Relaxed structures from a DFT study of atomic H adsorbed on Rh(211) precovered with 1.7 (Cp) per nm²

They can include metastable forms and reference structures, such as a clean host or a free molecule. Learned potentials proposed many of the starting structures, and made any amorphous part.

A slab (C15H16Rh120), relaxed in rev-vdW-DF2 with the first 60 atoms held:
151
Lattice="13.4753 0 0 -2.6951 13.2031 0 0 0 25" pbc="T T F"
Rh 6.738 0 6
Rh -0.27 1.32 6
Rh 6.199 2.641 6
Rh -0.808 3.961 6
Rh 5.66 5.281 6
Rh -1.347 6.601 6
Rh 5.121 7.922 6
Rh -1.887 9.242 6
Rh 4.582 10.562 6
Rh -2.426 11.883 6
Rh 2.156 0.44 6.778
Rh 8.624 1.76 6.778
Rh 1.617 3.081 6.778
Rh 8.085 4.401 6.778
Rh 1.078 5.721 6.778
Rh 7.546 7.042 6.778
Rh 0.539 8.362 6.778
Rh 7.007 9.682 6.778
Rh 0 11.002 6.778
Rh 6.468 12.323 6.778
Rh 11.05 0.88 7.556
Rh 4.043 2.2 7.556
Rh 10.511 3.521 7.556
Rh 3.504 4.841 7.556
Rh 9.972 6.161 7.556
Rh 2.965 7.482 7.556
Rh 9.433 8.802 7.556
Rh 2.426 10.122 7.556
Rh 8.894 11.443 7.556
Rh 1.887 12.763 7.556
Rh 0 0 8.334
Rh 6.468 1.32 8.334
Rh -0.539 2.641 8.334
Rh 5.929 3.961 8.334
Rh -1.078 5.281 8.334
Rh 5.39 6.601 8.334
Rh -1.617 7.922 8.334
Rh 4.851 9.242 8.334
Rh -2.156 10.562 8.334
Rh 4.312 11.883 8.334
Rh 8.894 0.44 9.112
Rh 1.887 1.76 9.112
Rh 8.355 3.081 9.112
Rh 1.347 4.401 9.112
Rh 7.816 5.721 9.112
Rh 0.808 7.042 9.112
Rh 7.277 8.362 9.112
Rh 0.27 9.682 9.112
Rh 6.738 11.002 9.112
Rh -0.269 12.323 9.112
Rh 4.312 0.88 9.89
Rh 10.78 2.2 9.89
Rh 3.773 3.521 9.89
Rh 10.241 4.841 9.89
Rh 3.234 6.161 9.89
Rh 9.702 7.482 9.89
Rh 2.695 8.802 9.89
Rh 9.163 10.122 9.89
Rh 2.156 11.443 9.89
Rh 8.624 12.763 9.89
Rh 13.191 1.318 10.653
Rh 6.182 2.633 10.655
Rh 12.644 3.956 10.656
Rh 5.641 5.282 10.653
Rh 12.107 6.602 10.662
Rh 5.107 7.923 10.66
Rh 11.576 9.241 10.662
Rh 4.57 10.561 10.674
Rh 11.036 11.875 10.663
Rh 4.029 13.198 10.659
Rh 2.132 0.424 11.396
Rh 8.604 1.729 11.427
Rh 1.592 3.076 11.387
Rh 8.054 4.394 11.397
Rh 1.044 5.725 11.396
Rh 7.518 7.052 11.412
Rh 0.521 8.37 11.413
Rh 6.997 9.679 11.424
Rh -0.013 10.986 11.412
Rh 6.452 12.326 11.432
Rh 11.049 0.878 12.182
Rh 4.039 2.189 12.175
Rh 10.508 3.504 12.188
Rh 3.496 4.849 12.174
Rh 9.971 6.172 12.19
Rh 2.961 7.505 12.199
Rh 9.434 8.805 12.19
Rh 2.419 10.121 12.198
Rh 8.899 11.442 12.218
Rh 1.893 12.74 12.2
Rh -0.002 0.01 13.024
Rh 6.456 1.32 13.022
Rh -0.537 2.635 13.035
Rh 5.906 3.961 13.026
Rh 12.391 5.274 13.033
Rh 5.38 6.603 13.034
Rh -1.615 7.927 13.029
Rh -2.156 10.566 13.033
Rh 4.843 9.211 13.054
Rh 4.288 11.911 13.051
Rh 1.865 1.77 13.691
Rh 8.312 3.106 13.666
Rh 1.33 4.386 13.691
Rh 7.788 5.69 13.669
Rh 0.79 7.002 13.679
Rh 6.746 11.009 13.691
Rh -0.301 12.352 13.68
Rh 7.235 8.32 13.824
Rh 0.203 9.67 13.824
Rh 8.84 0.463 13.91
H 4.969 10.637 14.187
Rh 4.243 0.902 14.411
Rh 3.715 3.508 14.409
Rh 10.185 4.833 14.392
Rh 3.18 6.113 14.41
Rh 8.624 12.787 14.445
Rh 10.735 2.243 14.467
Rh 9.653 7.434 14.465
Rh 2.61 8.755 14.484
Rh 9.106 10.089 14.476
Rh 2.06 11.452 14.486
C 8.535 1.174 16.001
C 7.376 8.282 15.986
C 0.307 9.69 15.983
C 6.334 13.035 16.05
H 7.488 1.455 16.118
H -0.735 9.477 16.249
H 5.703 12.159 16.209
C 9.657 2.082 16.319
C 8.466 7.323 16.273
H 6.341 8.048 16.26
C 1.374 8.704 16.273
C 7.945 9.617 16.262
C 0.903 11.014 16.274
C 7.779 13.068 16.356
C 10.832 1.277 16.514
H 8.275 6.288 16.56
H 1.157 7.674 16.56
C 9.664 8.054 16.577
C 2.585 9.406 16.587
C 9.34 9.481 16.575
H 7.316 10.456 16.551
C 2.293 10.841 16.587
H 0.301 11.876 16.563
H 9.5 3.07 16.753
H 11.742 1.609 17.012
H 8.251 12.303 16.98
H 10.553 7.64 17.053
H 3.455 8.974 17.082
H 9.959 10.233 17.067
H 2.923 11.578 17.086

A slab (C15H16Rh120), relaxed in rev-vdW-DF2 with the first 60 atoms held:
151
Lattice="13.4753 0 0 -2.6951 13.2031 0 0 0 25" pbc="T T F"
Rh 6.738 0 6
Rh -0.27 1.32 6
Rh 6.199 2.641 6
Rh -0.808 3.961 6
Rh 5.66 5.281 6
Rh -1.347 6.601 6
Rh 5.121 7.922 6
Rh -1.887 9.242 6
Rh 4.582 10.562 6
Rh -2.426 11.883 6
Rh 2.156 0.44 6.778
Rh 8.624 1.76 6.778
Rh 1.617 3.081 6.778
Rh 8.085 4.401 6.778
Rh 1.078 5.721 6.778
Rh 7.546 7.042 6.778
Rh 0.539 8.362 6.778
Rh 7.007 9.682 6.778
Rh 0 11.002 6.778
Rh 6.468 12.323 6.778
Rh 11.05 0.88 7.556
Rh 4.043 2.2 7.556
Rh 10.511 3.521 7.556
Rh 3.504 4.841 7.556
Rh 9.972 6.161 7.556
Rh 2.965 7.482 7.556
Rh 9.433 8.802 7.556
Rh 2.426 10.122 7.556
Rh 8.894 11.443 7.556
Rh 1.887 12.763 7.556
Rh 0 0 8.334
Rh 6.468 1.32 8.334
Rh -0.539 2.641 8.334
Rh 5.929 3.961 8.334
Rh -1.078 5.281 8.334
Rh 5.39 6.601 8.334
Rh -1.617 7.922 8.334
Rh 4.851 9.242 8.334
Rh -2.156 10.562 8.334
Rh 4.312 11.883 8.334
Rh 8.894 0.44 9.112
Rh 1.887 1.76 9.112
Rh 8.355 3.081 9.112
Rh 1.347 4.401 9.112
Rh 7.816 5.721 9.112
Rh 0.808 7.042 9.112
Rh 7.277 8.362 9.112
Rh 0.27 9.682 9.112
Rh 6.738 11.002 9.112
Rh -0.269 12.323 9.112
Rh 4.312 0.88 9.89
Rh 10.78 2.2 9.89
Rh 3.773 3.521 9.89
Rh 10.241 4.841 9.89
Rh 3.234 6.161 9.89
Rh 9.702 7.482 9.89
Rh 2.695 8.802 9.89
Rh 9.163 10.122 9.89
Rh 2.156 11.443 9.89
Rh 8.624 12.763 9.89
Rh 13.186 1.32 10.654
Rh 6.179 2.641 10.663
Rh 12.652 3.962 10.661
Rh 5.647 5.28 10.663
Rh 12.116 6.599 10.669
Rh 5.104 7.914 10.668
Rh 11.574 9.237 10.661
Rh 4.568 10.561 10.654
Rh 11.033 11.876 10.653
Rh 4.02 13.198 10.658
Rh 2.125 0.434 11.398
Rh 8.592 1.764 11.398
Rh 1.589 3.091 11.413
Rh 8.069 4.41 11.414
Rh 1.068 5.718 11.418
Rh 7.534 7.028 11.414
Rh 0.523 8.365 11.426
Rh 6.985 9.665 11.4
Rh -0.02 10.972 11.426
Rh 6.444 12.319 11.39
Rh 11.044 0.884 12.174
Rh 4.042 2.212 12.192
Rh 10.508 3.542 12.199
Rh 3.506 4.845 12.192
Rh 9.975 6.164 12.196
Rh 2.968 7.48 12.22
Rh 9.44 8.787 12.202
Rh 2.426 10.119 12.183
Rh 8.892 11.432 12.185
Rh 1.883 12.745 12.19
Rh 13.456 0.004 13.018
Rh 6.457 1.315 13.031
Rh 12.919 2.645 13.037
Rh 5.933 3.967 13.032
Rh -1.079 5.284 13.033
Rh 5.388 6.6 13.036
Rh 11.852 7.922 13.027
Rh 4.848 9.252 13.028
Rh 11.31 10.557 13.017
Rh 4.312 11.876 13.037
Rh 8.87 0.425 13.692
Rh 1.857 1.732 13.67
Rh 8.337 3.043 13.679
Rh 0.783 7.04 13.668
Rh 7.244 8.388 13.682
Rh 6.71 11.01 13.696
Rh -0.312 12.345 13.665
Rh 1.286 4.37 13.817
Rh 7.76 5.711 13.824
Rh 0.208 9.682 13.895
Rh 4.25 0.87 14.394
Rh 10.722 2.154 14.409
Rh 2.687 8.816 14.444
Rh 9.097 10.135 14.437
Rh 8.566 12.761 14.436
Rh 3.713 3.478 14.466
Rh 10.178 4.802 14.476
Rh 3.158 6.132 14.478
Rh 9.631 7.488 14.473
Rh 2.097 11.476 14.469
H 9.294 11.533 15.485
C 1.419 4.315 15.977
C 7.885 5.737 15.987
C 0.381 9.034 16.03
C -0.121 10.374 15.982
H -1.171 10.648 16.093
H 0.385 4.075 16.249
H -0.248 8.154 16.176
C 2.514 3.361 16.266
C 8.955 4.755 16.275
H 6.845 5.522 16.257
C 1.981 5.651 16.256
C 8.478 7.063 16.269
C 1.824 9.076 16.348
C 0.994 11.288 16.308
H 1.347 6.487 16.544
C 2.171 10.489 16.513
H 2.325 2.325 16.552
H 8.743 3.726 16.566
C 3.706 4.097 16.577
C 3.376 5.522 16.575
C 10.166 5.463 16.579
C 9.87 6.895 16.577
H 7.877 7.928 16.553
H 0.828 12.273 16.746
H 2.296 8.313 16.973
H 3.075 10.824 17.021
H 4.594 3.687 17.059
H 11.041 5.034 17.069
H 3.987 6.276 17.074
H 10.501 7.638 17.067

A slab (C15H16Rh120), relaxed in rev-vdW-DF2 with the first 60 atoms held:
151
Lattice="13.4753 0 0 -2.6951 13.2031 0 0 0 25" pbc="T T F"
Rh 6.738 0 6
Rh -0.27 1.32 6
Rh 6.199 2.641 6
Rh -0.808 3.961 6
Rh 5.66 5.281 6
Rh -1.347 6.601 6
Rh 5.121 7.922 6
Rh -1.887 9.242 6
Rh 4.582 10.562 6
Rh -2.426 11.883 6
Rh 2.156 0.44 6.778
Rh 8.624 1.76 6.778
Rh 1.617 3.081 6.778
Rh 8.085 4.401 6.778
Rh 1.078 5.721 6.778
Rh 7.546 7.042 6.778
Rh 0.539 8.362 6.778
Rh 7.007 9.682 6.778
Rh 0 11.002 6.778
Rh 6.468 12.323 6.778
Rh 11.05 0.88 7.556
Rh 4.043 2.2 7.556
Rh 10.511 3.521 7.556
Rh 3.504 4.841 7.556
Rh 9.972 6.161 7.556
Rh 2.965 7.482 7.556
Rh 9.433 8.802 7.556
Rh 2.426 10.122 7.556
Rh 8.894 11.443 7.556
Rh 1.887 12.763 7.556
Rh 0 0 8.334
Rh 6.468 1.32 8.334
Rh -0.539 2.641 8.334
Rh 5.929 3.961 8.334
Rh -1.078 5.281 8.334
Rh 5.39 6.601 8.334
Rh -1.617 7.922 8.334
Rh 4.851 9.242 8.334
Rh -2.156 10.562 8.334
Rh 4.312 11.883 8.334
Rh 8.894 0.44 9.112
Rh 1.887 1.76 9.112
Rh 8.355 3.081 9.112
Rh 1.347 4.401 9.112
Rh 7.816 5.721 9.112
Rh 0.808 7.042 9.112
Rh 7.277 8.362 9.112
Rh 0.27 9.682 9.112
Rh 6.738 11.002 9.112
Rh -0.269 12.323 9.112
Rh 4.312 0.88 9.89
Rh 10.78 2.2 9.89
Rh 3.773 3.521 9.89
Rh 10.241 4.841 9.89
Rh 3.234 6.161 9.89
Rh 9.702 7.482 9.89
Rh 2.695 8.802 9.89
Rh 9.163 10.122 9.89
Rh 2.156 11.443 9.89
Rh 8.624 12.763 9.89
Rh 13.191 1.319 10.654
Rh 6.182 2.634 10.655
Rh 12.645 3.957 10.657
Rh 5.641 5.281 10.652
Rh 12.108 6.602 10.664
Rh 5.106 7.922 10.662
Rh 11.577 9.241 10.663
Rh 4.571 10.56 10.669
Rh 11.034 11.875 10.668
Rh 4.028 13.197 10.659
Rh 2.133 0.424 11.398
Rh 8.603 1.729 11.427
Rh 1.593 3.076 11.39
Rh 8.055 4.394 11.399
Rh 1.046 5.727 11.4
Rh 7.519 7.052 11.413
Rh 0.525 8.369 11.416
Rh 6.999 9.678 11.419
Rh -0.012 10.985 11.413
Rh 6.453 12.325 11.426
Rh 11.049 0.877 12.182
Rh 4.041 2.194 12.176
Rh 10.509 3.503 12.191
Rh 3.497 4.848 12.184
Rh 9.972 6.172 12.191
Rh 2.967 7.5 12.202
Rh 9.436 8.806 12.192
Rh 2.43 10.122 12.197
Rh 8.899 11.441 12.219
Rh 1.892 12.743 12.199
Rh 13.469 0.007 13.025
Rh 6.452 1.314 13.024
Rh -0.538 2.635 13.037
Rh 5.912 3.959 13.02
Rh 12.392 5.275 13.035
Rh 5.381 6.608 13.03
Rh -1.615 7.931 13.029
Rh 4.853 9.245 13.033
Rh -2.154 10.564 13.039
Rh 4.306 11.883 13.027
Rh 1.86 1.766 13.692
Rh 8.313 3.101 13.666
Rh 1.324 4.385 13.695
Rh 7.789 5.691 13.669
Rh 0.789 7.005 13.681
Rh 6.714 11 13.668
Rh -0.298 12.35 13.68
Rh 7.22 8.329 13.82
Rh 0.216 9.671 13.827
Rh 8.831 0.44 13.896
Rh 4.241 0.899 14.409
Rh 3.719 3.497 14.437
Rh 10.183 4.832 14.394
Rh 3.179 6.121 14.436
Rh 8.615 12.777 14.443
Rh 10.725 2.233 14.468
Rh 9.646 7.438 14.465
Rh 2.637 8.768 14.471
Rh 9.088 10.093 14.478
Rh 2.084 11.453 14.477
H 3.913 4.912 15.481
C 8.512 1.135 15.985
C 7.357 8.268 15.98
C 0.351 9.692 15.99
C 6.315 12.996 16.032
H 7.463 1.412 16.1
H 5.684 12.118 16.18
C 9.629 2.046 16.31
C 8.46 7.323 16.27
H 6.325 8.018 16.251
C 1.424 8.711 16.272
H -0.688 9.476 16.264
C 7.909 9.609 16.256
C 0.944 11.018 16.277
C 7.758 13.035 16.349
C 10.805 1.243 16.512
H 7.269 10.442 16.541
H 8.28 6.287 16.562
H 1.215 7.679 16.56
C 9.647 8.069 16.576
C 2.635 9.418 16.576
C 9.305 9.492 16.574
C 2.337 10.85 16.579
H 0.341 11.879 16.568
H 9.467 3.031 16.749
H 11.71 1.577 17.017
H 8.231 12.269 16.971
H 10.54 7.668 17.056
H 3.512 8.988 17.061
H 9.91 10.251 17.072
H 2.969 11.592 17.07

A slab (C15H16Rh120), relaxed in rev-vdW-DF2 with the first 60 atoms held:
151
Lattice="13.4753 0 0 -2.6951 13.2031 0 0 0 25" pbc="T T F"
Rh 6.738 0 6
Rh -0.27 1.32 6
Rh 6.199 2.641 6
Rh -0.808 3.961 6
Rh 5.66 5.281 6
Rh -1.347 6.601 6
Rh 5.121 7.922 6
Rh -1.887 9.242 6
Rh 4.582 10.562 6
Rh -2.426 11.883 6
Rh 2.156 0.44 6.778
Rh 8.624 1.76 6.778
Rh 1.617 3.081 6.778
Rh 8.085 4.401 6.778
Rh 1.078 5.721 6.778
Rh 7.546 7.042 6.778
Rh 0.539 8.362 6.778
Rh 7.007 9.682 6.778
Rh 0 11.002 6.778
Rh 6.468 12.323 6.778
Rh 11.05 0.88 7.556
Rh 4.043 2.2 7.556
Rh 10.511 3.521 7.556
Rh 3.504 4.841 7.556
Rh 9.972 6.161 7.556
Rh 2.965 7.482 7.556
Rh 9.433 8.802 7.556
Rh 2.426 10.122 7.556
Rh 8.894 11.443 7.556
Rh 1.887 12.763 7.556
Rh 0 0 8.334
Rh 6.468 1.32 8.334
Rh -0.539 2.641 8.334
Rh 5.929 3.961 8.334
Rh -1.078 5.281 8.334
Rh 5.39 6.601 8.334
Rh -1.617 7.922 8.334
Rh 4.851 9.242 8.334
Rh -2.156 10.562 8.334
Rh 4.312 11.883 8.334
Rh 8.894 0.44 9.112
Rh 1.887 1.76 9.112
Rh 8.355 3.081 9.112
Rh 1.347 4.401 9.112
Rh 7.816 5.721 9.112
Rh 0.808 7.042 9.112
Rh 7.277 8.362 9.112
Rh 0.27 9.682 9.112
Rh 6.738 11.002 9.112
Rh -0.269 12.323 9.112
Rh 4.312 0.88 9.89
Rh 10.78 2.2 9.89
Rh 3.773 3.521 9.89
Rh 10.241 4.841 9.89
Rh 3.234 6.161 9.89
Rh 9.702 7.482 9.89
Rh 2.695 8.802 9.89
Rh 9.163 10.122 9.89
Rh 2.156 11.443 9.89
Rh 8.624 12.763 9.89
Rh 13.191 1.316 10.661
Rh 6.185 2.639 10.654
Rh 12.651 3.954 10.653
Rh 5.637 5.276 10.658
Rh 12.109 6.601 10.654
Rh 5.101 7.923 10.663
Rh 11.574 9.243 10.661
Rh 4.57 10.562 10.663
Rh 11.039 11.88 10.669
Rh 4.026 13.195 10.668
Rh 2.14 0.443 11.426
Rh 8.603 1.743 11.4
Rh 1.597 3.05 11.426
Rh 8.061 4.397 11.391
Rh 1.047 5.715 11.398
Rh 7.514 7.045 11.398
Rh 0.511 8.372 11.413
Rh 6.991 9.692 11.414
Rh -0.009 10.999 11.418
Rh 6.457 12.309 11.415
Rh 11.058 0.865 12.202
Rh 4.044 2.197 12.183
Rh 10.509 3.511 12.185
Rh 3.501 4.824 12.19
Rh 9.967 6.165 12.175
Rh 2.965 7.493 12.192
Rh 9.43 8.822 12.199
Rh 2.428 10.126 12.192
Rh 8.898 11.445 12.196
Rh 1.891 12.761 12.219
Rh 13.47 0 13.026
Rh 6.466 1.33 13.028
Rh 12.928 2.635 13.017
Rh 5.929 3.954 13.037
Rh 12.378 5.285 13.019
Rh 5.38 6.596 13.032
Rh 11.842 7.927 13.037
Rh 4.856 9.249 13.032
Rh -2.155 10.565 13.033
Rh 4.312 11.881 13.036
Rh 8.863 0.466 13.683
Rh 8.327 3.088 13.696
Rh 1.305 4.423 13.665
Rh 7.792 5.706 13.692
Rh 0.78 7.013 13.67
Rh 7.26 8.325 13.679
Rh -0.293 12.321 13.668
Rh 0.21 9.652 13.818
Rh 6.683 10.993 13.826
Rh 1.826 1.76 13.895
Rh 4.306 0.895 14.444
Rh 10.715 2.214 14.437
Rh 10.183 4.84 14.436
Rh 3.173 6.151 14.394
Rh 9.644 7.436 14.408
Rh 3.715 3.555 14.469
Rh 2.637 8.759 14.465
Rh 9.101 10.083 14.476
Rh 2.082 11.413 14.478
Rh 8.556 12.77 14.472
H 10.908 3.61 15.487
C 2.005 1.111 16.03
C 1.499 2.45 15.983
C 0.346 9.598 15.978
C 6.814 11.023 15.989
H 0.448 2.721 16.095
H 1.379 0.229 16.178
C 3.447 1.158 16.349
C 2.611 3.367 16.308
C 1.439 8.642 16.266
H -0.688 9.359 16.251
C 7.882 10.037 16.275
H 5.774 10.812 16.262
C 0.91 10.933 16.258
C 7.413 12.347 16.272
C 3.791 2.571 16.513
H 0.277 11.77 16.547
H 9.51 0.01 16.559
H 1.25 7.606 16.552
H 7.667 9.008 16.566
C 2.633 9.376 16.576
C 9.095 10.74 16.579
C 2.305 10.802 16.575
C 8.805 12.174 16.576
H 2.443 4.352 16.746
H 3.923 0.396 16.974
H 4.694 2.91 17.02
H 3.521 8.966 17.057
H 9.97 10.308 17.067
H 2.918 11.555 17.072
H 9.439 12.915 17.064

A slab (C15H15Rh120), relaxed in rev-vdW-DF2 with the first 60 atoms held:
150
Lattice="13.4753 0 0 -2.6951 13.2031 0 0 0 25" pbc="T T F"
Rh 6.738 0 6
Rh -0.27 1.32 6
Rh 6.199 2.641 6
Rh -0.808 3.961 6
Rh 5.66 5.281 6
Rh -1.347 6.601 6
Rh 5.121 7.922 6
Rh -1.887 9.242 6
Rh 4.582 10.562 6
Rh -2.426 11.883 6
Rh 2.156 0.44 6.778
Rh 8.624 1.76 6.778
Rh 1.617 3.081 6.778
Rh 8.085 4.401 6.778
Rh 1.078 5.721 6.778
Rh 7.546 7.042 6.778
Rh 0.539 8.362 6.778
Rh 7.007 9.682 6.778
Rh 0 11.002 6.778
Rh 6.468 12.323 6.778
Rh 11.05 0.88 7.556
Rh 4.043 2.2 7.556
Rh 10.511 3.521 7.556
Rh 3.504 4.841 7.556
Rh 9.972 6.161 7.556
Rh 2.965 7.482 7.556
Rh 9.433 8.802 7.556
Rh 2.426 10.122 7.556
Rh 8.894 11.443 7.556
Rh 1.887 12.763 7.556
Rh 0 0 8.334
Rh 6.468 1.32 8.334
Rh -0.539 2.641 8.334
Rh 5.929 3.961 8.334
Rh -1.078 5.281 8.334
Rh 5.39 6.601 8.334
Rh -1.617 7.922 8.334
Rh 4.851 9.242 8.334
Rh -2.156 10.562 8.334
Rh 4.312 11.883 8.334
Rh 8.894 0.44 9.112
Rh 1.887 1.76 9.112
Rh 8.355 3.081 9.112
Rh 1.347 4.401 9.112
Rh 7.816 5.721 9.112
Rh 0.808 7.042 9.112
Rh 7.277 8.362 9.112
Rh 0.27 9.682 9.112
Rh 6.738 11.002 9.112
Rh -0.269 12.323 9.112
Rh 4.312 0.88 9.89
Rh 10.78 2.2 9.89
Rh 3.773 3.521 9.89
Rh 10.241 4.841 9.89
Rh 3.234 6.161 9.89
Rh 9.702 7.482 9.89
Rh 2.695 8.802 9.89
Rh 9.163 10.122 9.89
Rh 2.156 11.443 9.89
Rh 8.624 12.763 9.89
Rh 13.187 1.321 10.654
Rh 6.178 2.642 10.663
Rh 12.653 3.962 10.661
Rh 5.647 5.28 10.664
Rh 12.118 6.6 10.669
Rh 5.104 7.913 10.668
Rh 11.575 9.237 10.66
Rh 4.567 10.56 10.654
Rh 11.034 11.875 10.655
Rh 4.02 13.199 10.658
Rh 2.126 0.433 11.398
Rh 8.59 1.765 11.397
Rh 1.59 3.091 11.413
Rh 8.068 4.41 11.414
Rh 1.07 5.718 11.418
Rh 7.533 7.025 11.413
Rh 0.524 8.366 11.427
Rh 6.984 9.664 11.396
Rh -0.02 10.973 11.426
Rh 6.443 12.318 11.388
Rh 11.04 0.888 12.173
Rh 4.042 2.213 12.193
Rh 10.508 3.543 12.198
Rh 3.506 4.845 12.192
Rh 9.976 6.163 12.196
Rh 2.969 7.481 12.22
Rh 9.438 8.781 12.197
Rh 2.426 10.119 12.183
Rh 8.89 11.431 12.175
Rh 1.884 12.746 12.191
Rh 13.451 0 13.025
Rh 6.461 1.314 13.034
Rh 12.921 2.645 13.037
Rh 5.934 3.968 13.033
Rh -1.077 5.284 13.033
Rh 5.392 6.603 13.039
Rh 11.853 7.923 13.027
Rh 4.848 9.251 13.027
Rh 11.304 10.557 13.024
Rh 4.312 11.877 13.036
Rh 8.875 0.425 13.692
Rh 1.857 1.73 13.67
Rh 8.34 3.044 13.68
Rh 0.784 7.04 13.667
Rh 7.25 8.39 13.681
Rh 6.715 11.011 13.692
Rh -0.314 12.345 13.666
Rh 1.288 4.368 13.818
Rh 7.765 5.712 13.826
Rh 0.207 9.685 13.897
Rh 4.251 0.871 14.394
Rh 10.726 2.152 14.41
Rh 2.686 8.816 14.444
Rh 9.095 10.144 14.41
Rh 8.565 12.75 14.408
Rh 3.716 3.478 14.465
Rh 10.183 4.802 14.476
Rh 3.158 6.132 14.477
Rh 9.633 7.494 14.478
Rh 2.101 11.477 14.468
C 1.425 4.309 15.977
C 7.892 5.736 15.988
C 0.379 9.044 16.032
C -0.108 10.389 15.987
H -1.154 10.675 16.1
H 0.393 4.062 16.25
H -0.258 8.171 16.181
C 2.526 3.363 16.269
C 8.962 4.752 16.273
H 6.852 5.522 16.261
C 1.977 5.65 16.253
C 8.488 7.061 16.274
C 1.823 9.071 16.348
C 1.017 11.291 16.312
H 1.336 6.482 16.536
C 2.186 10.479 16.511
H 2.346 2.328 16.56
H 8.749 3.722 16.562
C 3.713 4.109 16.576
C 3.372 5.532 16.573
C 10.174 5.457 16.578
C 9.88 6.89 16.579
H 7.886 7.923 16.563
H 0.863 12.277 16.754
H 2.288 8.302 16.972
H 3.096 10.806 17.014
H 4.606 3.708 17.057
H 11.049 5.027 17.067
H 3.978 6.292 17.072
H 10.512 7.63 17.071
